Simulation summary

[rVV10] indium(III) antimonide, thin (100)-oriented layer, t ≈ 12 Å, outermost Sb atoms replaced with As: electronic density of states near the Fermi level (within about 0.2 eV) = 0.426 states/eV per atom
[PBEsol] rutile rhodium dioxide: electronic density of states near the Fermi level (within about 0.2 eV) = 0.611 states/eV per atom